First-principles data

Within r²SCAN, an H atom (of a hydroxyl; nearest O at 1.002 and 1.65 Å; its O has Ga at 1.83 Å (which has 4 O), Zn at 1.97 Å (5 O)) at interstitial H (charge -1; as a hydroxyl; nearest metals Ga at 2.4 Å, Zn at 2.4 Å, In at 2.5 Å, In at 2.8 Å and Ga at 3.3 Å) in amorphous InGaZnO4 (cooled at 3 K/ps) (remark: such values missed their lab check, which had only other elements; a learned potential made the glass; it may ionize in a larger cell; metals trap two of the electrons, and in HSE06 such forms are almost never as stable as charge +1; includes a lasting rearrangement of the glass) is found to have a quadrupolar coupling C_Q(²H) of 0.184 MHz and a quadrupolar asymmetry of 0.13.

Within LAK on r2SCAN geometries, an H atom (of a hydroxyl; nearest O at 1.062 and 1.41 Å; its O has Ga at 1.85 Å (which has 4 O), Ga at 1.87 Å (5 O)) at interstitial H (charge -1; as a hydroxyl; nearest metals Ga at 2.3 Å, Ga at 2.5 Å, Ga at 2.5 Å, Ga at 2.9 Å and In at 3.3 Å) in amorphous InGaZnO_x (In/Ga/Zn molar ratio 1/4/1) (remark: such values missed their lab check, which had only other elements; a learned potential made the glass; metals trap two of the electrons, and in HSE06 such forms are almost never as stable as charge +1; includes a lasting rearrangement of the glass) is found to have a quadrupolar coupling C_Q(²H) of 0.083 MHz and a quadrupolar asymmetry of 0.29.

An H atom (of a hydroxyl; nearest O at 0.986 and 1.98 Å; its O has In at 2.15 Å (which has 5 O), In at 2.20 Å (6 O), In at 2.25 Å (6 O)) at interstitial H (charge +1; as a hydroxyl; nearest metals In at 2.5 Å, In at 2.7 Å, Ga at 2.7 Å, In at 2.7 Å and In at 2.9 Å) in amorphous In-Ga oxide (In:Ga = 2:1) was studied in HSE06 on r2SCAN geometries (remark: such values missed their lab check, which had only other elements; a learned potential made the glass), where its quadrupolar coupling C_Q(²H) equals 0.231 MHz and its quadrupolar asymmetry equals 0.06.

Within LAK on r2SCAN geometries, an H atom (neighbours Ga at 1.78 Å (which has 4 O), In at 1.95 Å (4 O); nearest O at 2.36 and 2.39 Å) at interstitial H (charge -1; as H on metal; nearest metals Ga at 1.8 Å, In at 2.0 Å, In at 2.7 Å, Ga at 3.2 Å and In at 3.4 Å) in In-Ga-O in the amorphous phase (In:Ga at. ratio 1:2) (remark: such values missed their lab check, which had only other elements; a learned potential made the glass; usually not the lowest form at this charge) is found to have a quadrupolar coupling C_Q(²H) of -0.037 MHz and a quadrupolar asymmetry of 0.89.

An H atom (of a hydroxyl; nearest O at 0.987 and 1.75 Å; its O has Ga at 1.93 Å (which has 5 O), In at 2.23 Å (6 O)) at interstitial H (charge +1; as a hydroxyl; nearest metals Ga at 2.4 Å, In at 2.6 Å, Ga at 2.7 Å, Ga at 3.1 Å and Ga at 3.2 Å) in amorphous InGaZnO_x (In/Ga/Zn molar ratio 3/2/1) was studied in r²SCAN (remark: such values missed their lab check, which had only other elements; a learned potential made the glass; includes a lasting rearrangement of the glass), where its quadrupolar coupling C_Q(²H) equals 0.226 MHz and its quadrupolar asymmetry equals 0.10.

An H atom (neighbours Ga at 1.89 Å (which has 4 O), Ga at 1.97 Å (4 O), In at 1.99 Å (5 O); nearest O at 2.42 and 2.46 Å) at interstitial H (charge -1; as H on metal; nearest metals Ga at 1.9 Å, Ga at 2.0 Å, In at 2.0 Å, Zn at 2.6 Å and In at 3.3 Å) in amorphous InGaZnO_x (In/Ga/Zn molar ratio 2/3/1) was studied in r²SCAN (remark: such values missed their lab check, which had only other elements; a learned potential made the glass; usually not the lowest form at this charge), where its quadrupolar coupling C_Q(²H) equals -0.036 MHz and its quadrupolar asymmetry equals 0.61.

An H atom (neighbours Ga at 1.79 Å (which has 4 O), Zn at 2.03 Å (4 O), In at 2.20 Å (5 O); nearest O at 2.51 and 2.55 Å) at an O vacancy holding one H (charge +1; as H on metal; the missing O was bonded to 1 In, 1 Ga and 1 Zn; nearest metals Ga at 1.8 Å, Zn at 2.0 Å, In at 2.2 Å, In at 3.3 Å and In at 3.7 Å) in amorphous In-Ga-Zn oxide (In:Ga:Zn = 10:1:1) was studied in LAK on r2SCAN geometries (remark: such values missed their lab check, which had only other elements; a learned potential made the glass; the structure isn't a minimum in HSE06), where its quadrupolar coupling C_Q(²H) equals 0.042 MHz and its quadrupolar asymmetry equals 0.56.

An H atom (neighbours Zn at 1.61 Å (which has 4 O), Ga at 1.76 Å (3 O); nearest O at 2.53 and 2.68 Å) at an O vacancy holding one H (charge -1; as H on metal; the missing O was bonded to 2 Ga and 1 Zn; nearest metals Ga at 1.4 Å, Ga at 2.1 Å, Zn at 2.6 Å, Ga at 2.9 Å and Ga at 3.1 Å) in amorphous InGaZnO_x (In/Ga/Zn molar ratio 1/2/1) was studied in LAK on r2SCAN geometries (remark: such values missed their lab check, which had only other elements; a learned potential made the glass; it may ionize in a larger cell; metals trap two of the electrons, and in HSE06 such forms are almost never as stable as charge +1), where its quadrupolar coupling C_Q(²H) equals 0.079 MHz and its quadrupolar asymmetry equals 0.14.

Within LAK on r2SCAN geometries, an H atom (neighbours Zn at 1.67 Å (which has 3 O), Zn at 1.75 Å (3 O); nearest O at 2.67 and 2.69 Å) at an O vacancy holding one H (charge +1; as H on metal; the missing O was bonded to 5 Zn; nearest metals Zn at 2.1 Å, Zn at 2.1 Å, Zn at 2.4 Å, Zn at 2.4 Å and Zn at 2.8 Å) in Ga-Zn-O in the amorphous phase (Ga:Zn at. ratio 1:5) (remark: such values missed their lab check, which had only other elements; a learned potential made the glass) is found to have a quadrupolar coupling C_Q(²H) of -0.037 MHz and a quadrupolar asymmetry of 0.79.